| formula | space group | case | functional | result |
|---|---|---|---|---|
| Hg$_4$SSe$_2$Te | #38 | - | Stillinger-Weber (force field) | frequency of the lowest Γ-point optical mode (negative values denote imaginary frequencies) 43.03 1/cm |
| TaTiSiGe | #25 | +0.8% isotropic strain within the (010) plane | PBEsol | longest Ta bond length in the first coordination shell 3.102 angstrom; out-of-plane strain normal to (010) -0.775 % |